DFT results

bare Ta(110), reacted HCl (split into Cl (on Ta) and H (on Ta)), coverage 0.81 per nm² | r²SCAN on r²SCAN+rVV10 geometries (remark: other products may be lower) | Φ (with adsorbate): 4.74 eV
HfO2, recoiling O atom, monoclinic baddeleyite structure, axes a < b < c, β = 99°, bonded to 4 Hf, 192-atom cell at 0 K, kicked about 3° off the line of one of its bonds, towards that neighbour, 3° from pointing at a bonded neighbour, 53° from the c axis, on a line that passes 0.1 Å from the Hf atom 2.1 Å ahead, one trajectory after a recoil of 35.7 eV | r²SCAN molecular dynamics (remark: the pseudopotentials are a few % off in the closest collision) | distance of the primary knock-on atom (PKA) from its initial position at 2.71 fs: 0.55 Å | distance of the primary knock-on atom (PKA) from its initial position at 3.81 fs: 0.75 Å | distance of the primary knock-on atom (PKA) from its initial position at 5.58 fs: 0.96 Å | distance of the primary knock-on atom (PKA) from its initial position at 8.49 fs: 0.80 Å | distance of the primary knock-on atom (PKA) from its initial position at 12.57 fs: 0.25 Å | distance of the primary knock-on atom (PKA) from its initial position at 18.44 fs: 0.91 Å
surface reaction Al(CH3)2(ads) + RhCl3(ads) → Al(CH3)2Cl(ads) + RhCl2(ads) on Rh(111) | harmonic transition-state theory on optB88-vdW//rev-vdW-DF2 (remark: the same calculation in rev-vdW-DF2 missed its lab check on barriers; close to its periodic image, so may depend on the cell's size; only an estimate, as no saddle converged) | log₁₀(k1/s⁻¹), forward step, per site with θ = 1 for each adsorbed reactant, T = 200 °C: 11.5 | log₁₀(k1/s⁻¹), forward step, per site with θ = 1 for each adsorbed reactant, T = 300 °C: 11.5 | log₁₀(k1/s⁻¹), forward step, per site with θ = 1 for each adsorbed reactant, T = 400 °C: 11.5 | log10(k_rev/s⁻¹) at 300 °C, per site at unit coverages: 12.5
dissociation of adsorbed CH3NCH into adsorbed CH3N and CH on Si-terminated hexagonal MoSi2(10-11) | optB88-vdW//rev-vdW-DF2 (remark: not checked against measurements) | surface reaction energy ΔE, each adsorbate in its own cell: -0.30 eV
the gas-phase dissociative ionization e⁻ + PtBr(CO) → PtBr + CO⁺ + 2 e⁻ | B2GP-PLYP-D3(BJ)//ωB97X-D3(BJ) (remark: not checked against measurements) | 0 K thermochemical threshold energy: 16.71 eV
wurtzite AlN in P6_3mc, #186, substitutional Hf on the Al site (HfAl), charge +1, no free-carrier scattering, 1e20 defects/cm³, averaged over directions | HSE06 (partly with r²SCAN force constants) + T-matrix and Boltzmann transport (remark: the same calculation in r2SCAN missed its lab check on dopants that give free carriers; the defect's scattering is probably a little low) | 300 K lattice thermal conductivity with phonon MFPs boundary-limited to 20 nm: 28.8 W/(m K) | 300 K lattice thermal conductivity with phonon MFPs boundary-limited to 100 nm: 57.3 W/(m K) | 300 K lattice thermal conductivity with phonon MFPs boundary-limited to 1000 nm: 81.9 W/(m K)
glassy InGaZnO4, O atom (neighbours Ga at 1.87 Å (which has 5 O), Zn at 1.91 Å (4 O), In at 2.10 Å (5 O); 2.56 Å from the defect) at interstitial H (charge -1; as H on metal; nearest metals Zn at 1.6 Å, In at 2.0 Å, Zn at 2.5 Å, Zn at 2.5 Å and Ga at 3.0 Å) | LAK on r²SCAN geometries (remark: such values missed their lab check; a learned potential made the glass; usually not the lowest form at this charge) | C_Q(¹⁷O): 4.04 MHz | asymmetry parameter η of the electric field gradient tensor: 0.79
SnO2:Sb (P42/mnm, 4.17% of the Sn sublattice, [Sb] = 1.1×10²¹ cm⁻³), periodic array of neutral dopants, at the undoped r2SCAN lattice, no spin-orbit coupling | HSE06 on r²SCAN geometries (remark: this method missed its lab check; the Fermi level is uncertain) | EF − EV: 3.939 eV | shift of the absorption edge to higher energy: 1.303 eV